Simulation summary

We ran r2SCAN+rVV10 on the reaction Ge-S + HCl → Ge-Cl + H-S of one molecule with one Ge-S bond in GeS2 glass (in the product state after cleavage of one typical Ge–S bond (length 2.22 Å, Ge–S–Ge angle 106°, Ge center bound to 4 S, departing S to 2 Ge)) (remark: a learned potential made the glass) and found that its internuclear distance r between the attacked germanium and the leaving sulfur is 3.43 angstrom, its d(Ge–Cl) between the attacked atom and the Cl from the molecule is 2.15 angstrom, its r(Cl_mol···H_transferred) is 2.74 angstrom and its leaving S–transferred H separation is 1.35 angstrom.
When a Ga atom (neighbours O at 1.86, 1.87, 1.87 and 1.88 Å; nearest metal Zn at 2.83 Å; 4.24 Å from the defect) at an O vacancy holding one H (charge 0; as H on metal; the missing O was bonded to 2 Ga and 1 Zn; nearest metals Zn at 1.7 Å, Ga at 1.8 Å, Ga at 2.2 Å, Zn at 3.8 Å and Zn at 3.8 Å) in amorphous Ga-Zn-O with Ga:Zn = 2:1 is calculated with r²SCAN (remark: a learned potential made the glass; the structure isn't a minimum in HSE06; it may ionize in a larger cell; this form is never the stable one in HSE06), the s-orbital spin population in the atom's PAW sphere is 0.007 electrons, the p component of the local spin magnetization in the PAW sphere is 0.004 electrons and the d contribution to the atomic spin moment inside the PAW sphere is 0.001 electrons.
When the (Si_N–O_N) defect complex in β-silicon nitride (charge -1, spin 1/2, on the N site with 3 Si at a mean 1.74 Å and the N site with 3 Si at a mean 1.74 Å, about C1 symmetry, nucleus: O with 2 Si at 1.59 to 1.66 Å, part of the defect, 2.54 Å from the atom with the most spin) is calculated with HSE06, the smallest-magnitude principal value of the ¹⁷O hyperfine tensor is -45.9 MHz, the ¹⁷O principal hyperfine coupling constant (middle by magnitude) is -46.6 MHz, the principal component of A(¹⁷O) with the largest absolute value is -69.3 MHz and the core correction A_1c to the ¹⁷O Fermi-contact hyperfine coupling is 5.31 MHz.
We ran rev-vdW-DF2 on an ordered monolayer of the carboxylic acid C13H26O2 (R-COOH → RCOO* + H*, R = dodecyl, H* on a surface anion) on bare AlN(10-10) (2.59 molecules per nm², 2 per cell) (remark: not checked against measurements) and found that its per-molecule reaction energy ΔE_r (from the uncoated surface and gaseous reactant, ΔE_r < 0 favorable) is -5.35 eV and its SAM formation energy per area vs the unfunctionalized surface and gas-phase precursor (favorable when negative) is -13.9 eV/nm².
When O-site N near the a-Al2O3/a-InGaZn4O7 interface (2.3 Å from interface 1 in a-Al2O3, coordinated by 4 Al) is calculated with HSE06 (remark: one site in one model; a metastable level; includes a wider rearrangement of the stack; not converged with the cell's size; its depth differs with its charge; this method missed its lab check; includes rebonding), the charge transition level above the a-InGaZn4O7 VBM for +2 → +3, at the fixed geometry of the initial charge state is -0.19 eV, the E_rel (q: +2 → +3, after the vertical transition) is 2.46 eV and the mass-weighted structural difference between the equilibrium geometries in charge states +3 and +2 is 26.6 amu^½ Å.
We ran r2SCAN+rVV10 on the band of the O-H stretch of weakly hydrogen-bonded OH bonded to Si (the higher in wavenumber of 2 such; 3 modes per cell) at the reacting site before the step O-H* + Si(nPr)(OMe)3 → O-Si(nPr)(OMe)2* + MeOH on hydroxylated α-cristobalite SiO2(101) (single silanols, 4.9 OH/nm²) (1.6 nm² per periodic cell) (remark: not checked against measurements) and found that its infrared intensity per cell for polarization perpendicular to the surface is 11 km/mol.
When the reaction SiF(CH3)3* → SiF(CH3)2* + CH3* on Pt(111) is calculated with harmonic transition-state theory on r2SCAN+rVV10//rev-vdW-DF2 (remark: the same calculation in rev-vdW-DF2 missed its lab check on barriers), the log10 of the forward rate constant in s⁻¹ at 200 °C is 1.9, the log10 of the forward rate constant in s⁻¹ at 300 °C is 3.6, the log10 of the forward rate constant in s⁻¹ at 400 °C is 4.8, the log₁₀(k_−1/s⁻¹), reverse step, per site with θ = 1 for each reacting adsorbate, T = 300 °C is -6.3 and the common logarithm of the reaction probability per molecule striking the surface from the gas at 300 °C is -6.6.
We ran binary-encounter-Bethe (BEB) theory on Hartree-Fock orbitals with an ωB97M-V threshold on gaseous GeCl2(PH3) (name: dichloro(phosphine)germanium) (remark: this method missed its lab check) and found that its total electron-impact ionization cross section at the peak is 14.6 Å².
When a surface O atom (bonded to H and Ga, and to Al of the adsorbate; donating an H bond to O; level with the adsorbate-free surface's top heavy atom; one of 2 alike) beside the adsorbed product of the step O-H* + AlMe3 → O-AlMe2* + CH4 on GaN(0001) with 75% OH and 25% H2O on the top-layer Ga sites (adsorbate coverage of 0.95 per nm²) is calculated with r2SCAN on r2SCAN+rVV10 geometries (remark: the slab has an unscreened polarization field; the surface is metastable, as it has a lower form; the product may have lower forms), the Bader atomic charge q(O) in the electronic ground state is -1.44 e, the Q_Bader of O (final state, incl. core-hole charge) is -0.88 e and the range of initial-state O 1s core-level shifts among like atoms (max − min) is 0.17 eV.
When the (N_O–Mo_In) defect complex in cubic indium(III) oxide (charge +1, spin 1/2, on the In site with 6 O at a mean 2.19 Å, about C1 symmetry, nucleus: O with 1 Mo at 2.00 Å and 3 In at 2.27 Å, 2.0 Å from the atom with the most spin) is calculated with r2SCAN on HSE06 geometries (remark: in a test radical the isotropic part was over 25% off the all-electron value), the a_iso(¹⁷O) is -7.92 MHz and the ¹⁷O anisotropic HFCC A_aniso (A∥ = A_iso + 2A_aniso) is -5.85 MHz.
When Os_Ga in IGZO [P2/m, #10] (Ga and Zn ordered in rows, charge 0, spin 3/2, about Cs symmetry, nucleus: Ga with 5 O at 1.92 to 2.00 Å, 3.19 Å from the atom with the most spin) is calculated with DD-PBE0 on HSE06 geometries (remark: the isotropic part lacks core polarization), the isotropic hyperfine parameter a(⁶⁹Ga) is -17.5 MHz and the dipolar hyperfine coupling T(⁶⁹Ga) (A∥ = A_iso + 2T) is 0.33 MHz.
We ran r²SCAN on an O atom (bonded to 1 Ga and 2 Zn; 3.87 Å from the defect) at an O vacancy holding two H (charge +2; as one H on metal and a hydroxyl; the missing O was bonded to 2 Ga and 1 Zn; nearest metals Ga at 1.7 Å, Ga at 1.9 Å, Zn at 2.3 Å, Zn at 2.7 Å and Ga at 3.4 Å) in amorphous Ga-Zn-O with Ga:Zn = 1:1 (remark: not checked against measurements; a learned potential made the glass; without the cell's charged background, about 0.2 eV higher per unit of positive charge; with the core hole its sign may differ) and found that its initial-state chemical shift of the O 1s binding energy from its mean in the defect-free film is -0.11 eV and its initial-state chemical shift of the O 1s XPS binding energy from the same atom's defect-free value is -0.10 eV.
We ran RPBE//rev-vdW-DF2 on the dissociation of adsorbed Al(CH3)3 into adsorbed Al(CH3)2 and CH3 on the Al/Co-terminated CoAl(110) surface bearing 6.6 Cl atoms per nm² (slab cell with a surface area of 0.91 nm²) (remark: the saddle has no imaginary mode on a rigid slab; the layer rearranges into a higher form than its reference, and a lower one may exist; DFT didn't follow the whole path) and found that its reverse activation barrier from the separately adsorbed products is 1.25 eV.
When P42/nmc tetragonal ZrO2, Tb on 12.5% of cation sites, compensating O vacancies on 3.12% of O sites (relaxed lattice parameters and positions (zero stress), one Zr28Tb4O62 SQS, no configurational averaging) is calculated with r2SCAN+rVV10 (remark: this method missed its lab check; a more distorted form of the stress-free polar phase is lower), the energy above the polar orthorhombic phase (Pca2_1) is -54.5 meV per formula unit.
When N2 adsorbed on the Si-terminated (112) surface of tetragonal WSi2 precovered with Si at 14.5 nm⁻² (slab cell with a surface area of 1.24 nm²) is calculated with rev-vdW-DF2 (remark: this method missed its lab check on clean surfaces; the surface itself rearranges; the layer rearranges into a lower form than its reference; an adsorbed state may be short-lived; the search may have missed a lower arrangement of the layer), the E_ads (negative if bound) is -0.31 eV and the E_ads − E_ads(clean surface), positive if weaker is -0.19 eV.
We ran PBEsol on rescaled r2SCAN geometries on an isolated 1.19 nm thick (111) slab of elemental silver [Fm-3m, #225] (5 layers of atoms, upper face decorated with ordered chlorine adatoms (6.9 nm⁻²), J ∥ [1-21], T = 300 K) (remark: not checked against measurements; the adsorbed atoms are so close that they probably repel and overlap) and found that its ballistic Landauer conductance per unit width at μ − E_F = -0.2 eV is 12.4 G₀/nm, its ballistic Landauer conductance per unit width at μ − E_F = -0.1 eV is 11.9 G₀/nm, its ballistic Landauer conductance per unit width at μ − E_F = +0.1 eV is 10.9 G₀/nm and its ballistic Landauer conductance per unit width at μ − E_F = +0.2 eV is 10.7 G₀/nm.
We ran B3LYP-D4/C-PCM on the first transition state in the aqueous oxidation of the Si-Si bond of SiH(OH)-Si on an edge of a ten-atom cage cut from silicon and capped with H, as on a (100) face (a cluster model of silicon) by H2SO5 (3 further explicit waters, etchant at 1 mol/L, its parts already together, multistep oxidation; at this point: Si-O forms and 2 H transfers) and found that its Si-Si bond distance (bond to the leaving group) is 2.397 angstrom, its imaginary-mode frequency ν_i (magnitude) is 167 cm-1, its incipient Si–O bond length is 1.818 angstrom and its ∠(incoming group···central atom–leaving group) is 78 °.
We ran HSE06 ΔSCF on r2SCAN+rVV10 geometries on a surface Zn atom (bonded to 3 O, and to O of the adsorbate; 1.4 Å below the adsorbate-free surface's top heavy atom) beside the adsorbed product of the step OH* + EtOH → OEt* + H2O on ZnO(0001) (wurtzite, hydroxylated, 5.6 bridging OH/nm²) (adsorbate coverage of 0.92 per nm²) (remark: the slab has an unscreened polarization field; the slab's own field lowers the top's lines by roughly 0.2 eV against the substrate's; the product may have lower forms) and found that its zinc 2p3/2 core-electron binding energy shift (ΔCEBE) from the same level in the substrate is 0.35 eV.
We ran PBEsol ΔSCF on r2SCAN+rVV10 geometries on a C atom (bonded to 3 C and Ru; C-C 1.41 to 1.49 Å, C-Ru 2.28 Å) of intact adsorbed (2,4-dimethylpentadienyl)(ethylcyclopentadienyl)ruthenium on pristine RuAl (110) facet (adsorbate coverage of 1.00 per nm²) (remark: not checked against measurements; partly dissociated, with a bond stretched by over 18%) and found that its core-level C 1s binding-energy shift (relative to C bonded to 3 C and Ru in gaseous Ru(EtCp)(dmpd), 1.42, 1.43, 1.50 and 2.23 Å from its heavy neighbours, after adding the adsorbate-free surface's work function) is -0.63 eV.
When SiHCl3* dissociating to SiHCl2* and Cl* on δ-Ni2Si(100) (b < a < c), Ni-terminated and precovered with 22.9 Ni/nm² (slab cell with a surface area of 1.05 nm²) is calculated with harmonic transition-state theory on rev-vdW-DF2 (remark: this method missed its lab check on clean surfaces' barriers; an adsorbed state may be short-lived; it may split as it lands; the saddle is mainly another motion than the bond's breaking), the log10 of the forward rate constant in s⁻¹ at 200 °C is 10.0, the log10 of the forward rate constant in s⁻¹ at 300 °C is 10.4 and the log10 of the forward rate constant in s⁻¹ at 400 °C is 10.7.
We ran LAK on r2SCAN geometries on bulk GaP (F-43m) in which 3.12% of the gallium sites are occupied by indium (impurity density 7.7×10²⁰ cm⁻³) (non-SOC calculation, ordered array of neutral impurities, host at its undoped r2SCAN lattice constants) (remark: not checked against measurements) and found that its doping-induced valence band edge shift (aligned at the host cores) is 0.015 eV, its retained spectral weight at the valence band maximum (VBM) is 99 %, its percentage contribution of indium to the valence band maximum (VBM) is 1.3 %, its doping-induced conduction band edge shift (aligned at the host cores) is 0.021 eV, its unfolded weight at the conduction band edge E_c is 97 % and its fraction of the conduction band edge state on indium is 1.8 %.
We ran LAK on r2SCAN geometries on an O atom (bonded to 3 In and 1 Zn; 2.49 Å from the defect) at an O vacancy (charge 0; the missing O was bonded to 4 In; nearest metals In at 1.7 Å, In at 2.1 Å, In at 2.1 Å, In at 2.3 Å and Ga at 3.3 Å) in amorphous 3:2:1 indium-gallium-zinc oxide (remark: such values missed their lab check; a learned potential made the glass) and found that its ¹⁷O NMR quadrupolar coupling parameter C_Q is 3.89 MHz.
We ran RPBE on rescaled rev-vdW-DF2 geometries on Nb in place of one Ti atom 4.5 Å below the Si-terminated C49-TiSi2(021) surface (axes a < c < b) (remark: the same calculation in rev-vdW-DF2 missed its lab check on pure metals; the real surface would probably be partly covered by its own adatoms) and found that its ΔE_sub (Nb from Nb(s), Ti to Ti(s)) is 0.23 eV.
When the recoil ejection of Hf from the surface of hydroxylated monoclinic HfO2(001), with 7.6 bridging OH per nm², then modified (OH replaced by F: 0.9 per nm²) (kick along the outward normal to the Hf atom, which has 5 Hf-O and 1 Hf-F bonds to the surface and lies 1.75 Å below the highest atom, 1.06 nm² cell at 0 K, one trajectory after a recoil of 17.22 eV, the departing fragment being the kicked atoms with any ligands that hung on them, less any that have broken away) is calculated with r2SCAN molecular dynamics (remark: may be off, as the trajectory didn't conserve energy well), the peak force opposing the fragment's departure is 7.14 eV/Å and the Δz of the departing fragment at the maximum restoring force is 0.56 angstrom.